Calculated properties

low-cristobalite SiO2(101) carrying 4.9 single silanol (≡Si–OH) sites per nm², etch step (*O)3Si(CF3) + HF(g) → (*O)3SiF + CHF3(g) (HF replacing CF3), simulation box with 1.63 nm² in-plane area / HSE06-D3(BJ)//r²SCAN+rVV10 / calculated initial thin-slab band gap including surface states: 7.87 eV / E_HOMO − E_vac of the slab before reaction: -9.34 eV / position of the slab's lowest empty level prior to reaction, with the vacuum level set to zero: -1.47 eV / calculated thin-slab band gap including surface states at the transition state: 7.17 eV / calculated thin-slab band gap including surface states after the reaction step and removal of any gaseous product: 7.76 eV / vacuum-referenced energy of the slab's highest occupied state after reaction and desorption of any volatile product: -9.16 eV
(0001)-oriented β-Si3N4 covered by NH2 and NH species at respective areal densities of 6.0 and 6.0 per nm², etch step (*N)2(*NH)Si(SH) + H2O(g) → (*N)2Si(OH)(SH)···*NH2 (H2O adding across the Si-N back bond (to *NH)), simulation box with 1.50 nm² in-plane area / HSE06-D3(BJ)//r²SCAN+rVV10 / calculated initial thin-slab band gap including surface states: 4.36 eV / E_HOMO − E_vac of the slab before reaction: -5.16 eV / position of the slab's lowest empty level prior to reaction, with the vacuum level set to zero: -0.80 eV / calculated thin-slab band gap including surface states at the transition state: 4.44 eV / calculated HOMO–LUMO gap of the thin slab with the reaction products adsorbed, including surface states: 4.43 eV
hydrogen-terminated silicon (111) with one Si-H bond per top-layer atom, etch step (*Si)SiH2(OH) + H(g) → *Si• + SiH3(OH)(g) (H• breaking the last Si-Si back bond), simulation box with 1.15 nm² in-plane area / HSE06-D3(BJ)//r²SCAN+rVV10 (remark: its k-points omit Γ, so the gap may be too wide) / calculated initial thin-slab band gap including surface states: 1.85 eV / E_HOMO − E_vac of the slab before reaction: -5.49 eV / position of the slab's lowest empty level prior to reaction, with the vacuum level set to zero: -3.64 eV / calculated thin-slab band gap including surface states after the reaction step and removal of any gaseous product: 1.50 eV / vacuum-referenced energy of the slab's highest occupied state after reaction and desorption of any volatile product: -5.30 eV / lowest unoccupied eigenvalue of the reacted slab, referenced to the vacuum level, with no gas-phase products present: -3.80 eV
Si0.5Ge0.5(100)-(2×1), with one H on each dimer atom, etch step (*Si)2SiF2 + HF(g) → (*Si)SiF3 + *SiH (HF breaking the Si-Si back bond; once the site has reacted with 1 HF), at the Si that starts bonded to F at 1.60, F at 1.61, Si at 2.34 and Si at 2.35 Å, whose 2.35 Å bond breaks, 1.22 nm² cell / HSE06-D3(BJ)//r²SCAN+rVV10 (remark: its k-points omit Γ, so the gap may be too wide; one random arrangement of the alloy) / calculated initial thin-slab band gap including surface states: 2.11 eV / E_HOMO − E_vac of the slab before reaction: -5.45 eV / position of the slab's lowest empty level prior to reaction, with the vacuum level set to zero: -3.34 eV / calculated thin-slab band gap including surface states at the transition state: 1.99 eV / calculated HOMO–LUMO gap of the thin slab with the reaction products adsorbed, including surface states: 2.21 eV
clean AlN(11-20), neutral In atom on Al's site, 1.07 nm² cell / HSE06-D3(BJ)//r²SCAN+rVV10 (remark: its k-points omit Γ, so the gap may be too wide) / calculated gap of the thin slab with its surface states (with In in the third atomic layer): 4.72 eV / highest occupied level of the slab (with In in the third atomic layer, relative to vacuum): -6.57 eV / lowest unoccupied level of the slab (with In in the third atomic layer, relative to vacuum): -1.85 eV / calculated gap of the thin slab with its surface states (with In in the fourth atomic layer): 4.73 eV / highest occupied level of the slab (with In in the fourth atomic layer, relative to vacuum): -6.59 eV / lowest unoccupied level of the slab (with In in the fourth atomic layer, relative to vacuum): -1.87 eV
bare GaP(110), reaction Si (adatom) + Ga (top layer) → Si (top layer) + Ga (adatom) (incorporation of an adatom), simulation box cross-sectional area: 1.25 nm2 / HSE06-D3(BJ)//r²SCAN+rVV10 (remark: its k-points omit Γ, so the gap may be too wide) / calculated gap of the thin slab with its surface states (with Si as an adatom): 1.70 eV / highest occupied level of the slab (with Si as an adatom, relative to vacuum): -5.65 eV / lowest unoccupied level of the slab (with Si as an adatom, relative to vacuum): -3.95 eV / calculated gap of the thin slab with its surface states (with Si in the top layer, and the Ga atom that it displaced as an adatom nearby): 2.06 eV / highest occupied level of the slab (with Si in the top layer, and the Ga atom that it displaced as an adatom nearby, relative to vacuum): -5.49 eV / lowest unoccupied level of the slab (with Si in the top layer, and the Ga atom that it displaced as an adatom nearby, relative to vacuum): -3.43 eV
bare GaN(10-10), etch step (*N)2(*NH)GaCl → the surface without it + GaCl(g) (GaCl leaving; once the site has reacted with 1 HCl), 0.99 nm² cell / HSE06-D3(BJ)//r²SCAN+rVV10 / calculated initial thin-slab band gap including surface states: 2.89 eV / E_HOMO − E_vac of the slab before reaction: -6.82 eV / position of the slab's lowest empty level prior to reaction, with the vacuum level set to zero: -3.93 eV / calculated thin-slab band gap including surface states after the reaction step and removal of any gaseous product: 1.06 eV / vacuum-referenced energy of the slab's highest occupied state after reaction and desorption of any volatile product: -5.80 eV / lowest unoccupied eigenvalue of the reacted slab, referenced to the vacuum level, with no gas-phase products present: -4.74 eV
otherwise clean AlN(11-20), reaction OH* → O* + H* (decomposition of an adsorbed fragment; the group's H moves to a surface N atom that is three or more bonds from its site, and its O atom bonds to a surface Al atom that is two bonds from its site) at two bonded surface atoms (Al-OH and N-H), simulation box cross-sectional area: 1.07 nm2 / HSE06-D3(BJ)//r²SCAN+rVV10 (remark: its k-points omit Γ, so the gap may be too wide) / calculated band gap of the thin slab before the reaction step (surface states included): 4.24 eV / E_HOMO − E_vac of the slab before the reaction step: -6.46 eV / slab ε_LUMO referenced to the vacuum level (before reaction): -2.22 eV / calculated band gap of the thin slab at the transition state (surface states included): 4.52 eV / calculated HOMO–LUMO gap of the thin slab with adsorbed reaction products (including surface states): 4.25 eV